Calculated properties

| formula | symmetry | system | method | remark | VBM depth below vacuum [eV] |
|---|---|---|---|---|---|
| CaI2 | - | Br substituting for I in a sheet, 1 in 24 | r2SCAN | - | 7.09 |
| In4Se3S | - | neutral vacancy on the In sublattice (V(In)) (site 8 of 8) in a sheet, 32-atom cell | r2SCAN+rVV10 | doubtful | 5.96 |
| CuAlSe2 | R3m | (11-20) surface, 5.9 Å film | HSEsol | doubtful: this k-mesh is coarse for a metal | 5.81 |
| monoclinic Cu2HgSiSSe3(0 1 0) slab | Cm, No. 8 | 12.0 Å film | HSE06 | - | 6.14 |
| monoclinic MgCdTe2(0 1 0) slab | Cm, No. 8 | 9.2 Å film | BLYP | - | 5.19 |
| trigonal InAl3P2Sb2(11-20) slab | P3m1, No. 156 | 6.3 Å film | HISS+SOC | - | 5.74 |
| rhombohedral Mg3N2 (trimagnesium dinitride) | R-3c, No. 167 | (11-20) surface, 10.8 Å film | r2SCAN | - | 2.96 |
| Mg2MnGaN4 | Pmn21 | (110) surface, 8.5 Å film | r2SCAN | - | 3.86 |
| monoclinic AsSe2 | C2/m, No. 12 | 2D form, 5 layers | PBEsol+D3 | - | 4.97 |
| trigonal SrMg2As2(10-11) slab | P-3m1, No. 164 | 6.8 Å film | rSCAN | - | 4.10 |
| orthorhombic Sc5AlN6(0 1 0) slab | Cmmm, No. 65 | 13.2 Å film | PBEsol | - | 3.36 |
| rhombohedral MgLuAlO4(11-20) slab | R3m, No. 160 | 8.4 Å film | BEEF-vdW | - | 5.70 |
| monoclinic TiMoS4 | Cm, No. 8 | 2D form, 2 layers | rev-vdW-DF2 | - | 6.37 |
| Hg3S2Se | P3m1 | (11-20) surface, 4.2 Å film | r2SCAN | - | 5.67 |
| orthorhombic BaHOBr(0 1 0) slab | Pnma, No. 62 | 10.8 Å film | PBEsol+D3 | - | 5.69 |
| monoclinic WMo4S10 | Cm, No. 8 | 2D form, 2 layers | BEEF-vdW | doubtful | 5.78 |
| tetragonal TaN (tantalum(III) nitride) | I4_1md, No. 109 | (1 1 0) surface, 5.1 Å film | HISS+SOC | - | 3.24 |
| trigonal MgCd2Se3(11-20) slab | P-3m1, No. 164 | 7.9 Å film | LDA | - | 5.33 |
| orthorhombic Rb2CoO3(1 1 0) slab | Cmce, No. 64 | 7.8 Å film | r2SCAN | not the ground state; doubtful: the cells may be in different spin or electronic states, so their differences needn't come from the stated change | 3.50 |
| Ir2O2F3 | - | (001) film, about 11 Å thick (on the ordered crystal's own axes), with Cl for the outermost F | HSE06 | doubtful | 7.16 |
| Pt2SSe3 | P21/m | sheet, 1 layer | rVV10 | - | 5.93 |
| trigonal Zn6Se5Te(10-10) slab | P31m, No. 157 | 18.1 Å film | HSE06 | - | 6.14 |
| 2H-tungsten(IV) telluride | - | 2D form, 2 layers | LDA | - | 4.90 |
| tetragonal BaIn2Te4(1 0 1) slab | P4/nbm, No. 125 | 13.6 Å film | MS-PBEl | - | 5.30 |